{"compound": "B33 NiZr(001)", "space_group": "Cmcm", "system": "10.1 Å thick film", "method": "SevenNet-0 (machine-learned potential)", "surface energy γ [J m-2]": 1.72}
{"compound": "AlAs₃Ga₂(010)", "space_group": "Cm", "system": "18.1 Å thick film", "method": "MACE-MPA-0 (machine-learned potential)", "surface energy γ [J m-2]": 0.62}
{"compound": "HfS₆Zr₂(11-20)", "space_group": "P-3m1", "system": "4.7 Å thick film", "method": "r2SCAN", "surface energy γ [J m-2]": -0.06}
{"compound": "HgN₂Si(11-20)", "space_group": "P3m1", "system": "6.3 Å thick film", "method": "r2SCAN", "remark": "doubtful: it includes the strain energy of another functional's geometry", "surface energy γ [J m-2]": -0.14}